{"formula": "CoNi4Si10", "sg": "R-3m", "xc": "LAK", "mean density of states in a window of roughly ±0.4 eV centred on EF [states/eV per atom]": 0.188}
{"formula": "Ta2MoSi6", "sg": "I4/mmm", "xc": "GGA-PBEsol", "mean atomic volume [Å3/atom]": 14}
{"formula": "In2GaP2As", "sg": "P3m1", "case": "+1% biaxial strain in the (10-10) plane", "xc": "PET-OMAD-S (machine-learned potential)", "strain energy [meV/atom]": 1.848, "mean in-plane stress (negative in compression) [GPa]": 1.184}
{"formula": "Al3CuNiCo", "sg": "No. 6", "xc": "GGA-PBEsol", "unit-cell edge length a [angstrom]": 6.486, "b-axis lattice constant [angstrom]": 2.867, "c-axis lattice parameter [angstrom]": 8.166, "D_calc [g/cm³]": 6.069, "nearest-neighbor distance averaged over all atoms [angstrom]": 2.469, "β (conventional cell) [degrees]": 109.2}
{"formula": "MgScCH", "sg": "No. 123", "xc": "rSCAN", "mean density of states in a window of roughly ±0.2 eV centred on EF [states/eV per atom]": 0.123}
{"formula": "NaS2", "sg": "No. 194", "xc": "PBE+D3(BJ)", "mean density of states in a window of roughly ±0.2 eV centred on EF [states/eV per atom]": 0.801, "energy relative to the I-42d phase [meV/atom]": 814.0}
{"formula": "Al2ScIn3N6", "sg": "No. 157", "case": "-0.8% uniaxial strain along [11-20]", "xc": "GGA-PBE", "electron effective mass [m₀]": 0.19}
{"formula": "NbP", "sg": "I41md", "xc": "PET-OMat-S (machine-learned potential)", "lowest zone-centre optic mode frequency (negative when imaginary) [1/cm]": 177.8}
{"formula": "ordered Si0.5Ge0.5", "sg": "No. 156", "case": "+0.75% shear strain between [1-100] and [0001]", "xc": "GFN1-xTB (tight binding)", "directional harmonic mean hole mass ⟨1/mh*⟩⁻¹ [m₀]": 0.184, "strain energy [meV/atom]": 0.146, "stress in shear [GPa]": 0.241}
{"formula": "Ge2Sb2S2Te3", "sg": "No. 8", "xc": "GGA-PBE", "enthalpy of formation [eV per atom]": -0.1}
{"formula": "ZnSiPBi", "sg": "No. 160", "case": "at 0.5 GPa", "xc": "GGA-PBE", "ΔV/V [%]": -1.010}
{"formula": "awaruite (Ni3Fe)", "case": "+1% uniaxial strain along [001]", "xc": "optB88-vdW", "remark": "doubtful", "avg. Fermi velocity vF [10⁵ m/s]": 2.947}
{"formula": "ordered Ge0.5Si0.5C", "sg": "No. 186", "xc": "GGA-PBE", "Voigt–Reuss–Hill shear modulus [GPa]": 164.8, "Hill-averaged Young's modulus [GPa]": 384.3, "elastic constant C11 [GPa]": 433.6, "elastic constant C12 [GPa]": 94.39, "elastic constant C13 [GPa]": 49.09}
{"formula": "TiN", "case": "+2% biaxial strain in the (001) plane", "xc": "GFN1-xTB (tight binding)", "strain energy [meV/atom]": 9.190, "mean in-plane stress (negative in compression) [GPa]": 7.076}
{"formula": "ordered Ta1.5Nb0.5O5", "sg": "No. 25", "xc": "SCAN", "directional harmonic mean hole mass ⟨1/mh*⟩⁻¹ [m₀]": 1.834}
{"formula": "ordered Sc0.625Al0.375N", "sg": "No. 156", "xc": "PET-MAD-S 1.6 (machine-learned potential)", "mean atomic volume [Å3/atom]": 12}
{"formula": "tetragonal WSi2", "sg": "I4/mmm", "xc": "GGA-PBEsol", "unit-cell edge length a [angstrom]": 3.204, "c-axis lattice parameter [angstrom]": 7.820, "D_calc [g/cm³]": 9.930, "nearest-neighbor distance averaged over all atoms [angstrom]": 2.596, "shortest Si–neighbor distance in the first coordination shell [angstrom]": 2.590, "d_max from Si to its first coordination shell [angstrom]": 2.622, "measured": "a = 3.21, c = 7.829 Å (tetragonal), density 9.9 g/cm³ (300 K)"}
{"formula": "CoSi", "sg": "No. 194", "xc": "RPBE", "remark": "doubtful: it includes the strain energy of another functional's geometry", "enthalpy of formation [eV per atom]": 0.2, "measured": "CoSi (P213): formation enthalpy -100 kJ/mol (298 K)"}
{"formula": "ordered ZnS0.2Se0.4Te0.4", "sg": "No. 160", "case": "+2.4% uniaxial strain along [11-20]", "xc": "PBE+D3(BJ)", "remark": "doubtful: the gap is so narrow that the bands may be inverted", "directional harmonic mean hole mass ⟨1/mh*⟩⁻¹ [m₀]": 0.177}
{"formula": "Bi2MnCd", "sg": "No. 129", "xc": "MACE-MPA-0 (machine-learned potential)", "lowest zone-centre optic mode frequency (negative when imaginary) [1/cm]": -38.44}
{"formula": "In2Ga5As7", "sg": "P1", "case": "+2.4% biaxial strain in the (100) plane", "xc": "r²SCAN", "mean atomic volume [Å3/atom]": 25}
{"formula": "ScOBiS2", "sg": "No. 129", "xc": "PBE+D3(BJ)", "remark": "doubtful: the k-points may have missed a band edge, or a crossing of bands", "electron effective mass [m₀]": 0.22}
{"formula": "Ti3GeO8", "sg": "No. 71", "xc": "SevenNet-l3i5 (machine-learned potential)", "enthalpy of formation [eV per atom]": -2.7}
{"formula": "ordered Ga0.5Al1.5O3", "sg": "No. 148", "xc": "GGA-PBEsol", "mean atomic volume [Å3/atom]": 9}